Calculated properties

Q: What does HSE06 give for Cr substituting for W (site 4 of 4) in W2SSe3 (space group P3m1) (1 in 12) (remark: doubtful: it includes the strain energy of another functional's geometry)?
A: The substitutional energy is 1.62 eV.

Q: What does SevenNet-l3i5 (machine-learned potential) give for O substituting for C (site 2 of 3) in Ti6C5F (space group C2/m) (1 in 20)?
A: The substitutional energy is -3.36 eV.

Q: What does r2SCAN give for Pt_Pd (next to 4 Ag and 8 Pd) in tetragonal HfPd6Ag (space group P4/mmm) (on 1 of 24 sublattice sites)?
A: The substitutional energy is 0.01 eV.

Q: What does BEEF-vdW give for S_Br in monoclinic H6AlO4Br (space group C2/c) (on 1 of 4 sublattice sites) (remark: doubtful: it includes the strain energy of another functional's geometry)?
A: The substitutional energy is 2.77 eV.

Q: What does PBEsol give for Mn_Cu (site 2 of 2) in orthorhombic Rb2Cu2TiTe4 (space group C222) (on 1 of 8 sublattice sites)?
A: The substitutional energy is 0.65 eV.

Q: What does PET-OMAD-S (machine-learned potential) give for Zn substituting for Cu in Zr3PdCu2Al3 (space group P-62m) (1 in 12)?
A: The substitutional energy is -0.17 eV.

Q: What does r2SCAN+rVV10 give for Li_Ga in rhombohedral InGaZnO4 (space group R3m) (on 1 of 7 sublattice sites)?
A: The substitutional energy is 3.82 eV.

Q: What does PBEsol give for Cd substituting for Zn (site 2 of 4) in BeZn7Te8 (space group Amm2) (1 in 14)?
A: The substitutional energy is 0.07 eV.

Q: What does SOGGA11 give for Cd substituting for V in zircon-type LuVO4 (space group I41/amd) (1 in 6) (remark: doubtful: it includes the strain energy of another functional's geometry)?
A: The substitutional energy is 12.08 eV.

Q: What does PBEsol give for Bi_W in scheelite-type BaWO4 (space group I41/a) (on 1 of 4 sublattice sites)?
A: The substitutional energy is 8.78 eV.

Task: estimate the PET-OMat-S (machine-learned potential) result for Sn_Mg in tetragonal MgTi (space group P4/nmm) (on 1 of 18 sublattice sites).
Answer: substitutional energy -0.71 eV

Task: estimate the PBEsol result for P_Se (next to 4 Hg) in trigonal Hg2ZnSe3 (space group P3m1) (on 1 of 12 sublattice sites).
Answer: substitutional energy 1.05 eV

Q: What does PBEsol give for Sn_Ti (next to 6 N) in trigonal TiMoCN (space group P-3m1) (on 1 of 8 sublattice sites)?
A: The substitutional energy is 5.92 eV.

Task: estimate the r2SCAN result for Cd_Bi (site 1 of 2) in rhombohedral CaBi2RuO6 (space group R3) (on 1 of 6 sublattice sites) (remark: doubtful: the reference from which the result counts may be unsound).
Answer: substitutional energy -0.62 eV

Q: What does r2SCAN give for Cl substituting for B in Ta3B2 (space group P4/mbm) (1 in 12)?
A: The substitutional energy is 4.03 eV.

Task: estimate the PET-MAD-S 1.6 (machine-learned potential) result for C_B in tetragonal MgRh2PtB (space group P4/mmm) (on 1 of 8 sublattice sites).
Answer: substitutional energy 1.36 eV

Task: estimate the HSE06 result for Ge substituting for S in chalcopyrite CuGaS2 (space group I-42d) (1 in 16) (remark: doubtful: it includes the strain energy of another functional's geometry).
Answer: substitutional energy 3.21 eV

Q: What does PBEsol give for Ag_Ni in cubic MgNi2Sb (space group Fm-3m) (on 1 of 16 sublattice sites)?
A: The substitutional energy is 0.94 eV.

Task: estimate the TM result for Te_Al in cubic AlN (space group F-43m) (on 1 of 27 sublattice sites) (remark: doubtful: it includes the strain energy of another functional's geometry).
Answer: substitutional energy 8.62 eV

Q: What does SevenNet-0 (machine-learned potential) give for In_Sn (site 1 of 2) in tetragonal CrPd12Sn3 (space group P4/mmm) (on 1 of 6 sublattice sites)?
A: The substitutional energy is 0.13 eV.

Task: estimate the LDA result for Pt_Ge in cubic Mn3Ge (space group Pm-3m) (on 1 of 8 sublattice sites) (remark: doubtful: it includes the strain energy of another functional's geometry).
Answer: substitutional energy -0.37 eV

Task: estimate the HSE06 result for Zn_Ir in pyrite-type IrO2 (on 1 of 16 sublattice sites).
Answer: substitutional energy -0.37 eV

Task: estimate the LDA result for P substituting for N (site 1 of 6) in YSc3In2N6 (space group P3m1) (1 in 24) (remark: doubtful: it includes the strain energy of another functional's geometry).
Answer: substitutional energy 3.10 eV

Q: What does r2SCAN give for Mo_Fe (8-fold site) in tetragonal Ti3VFe4 (space group P4/mmm) (on 1 of 16 sublattice sites) (remark: doubtful)?
A: The substitutional energy is 0.58 eV.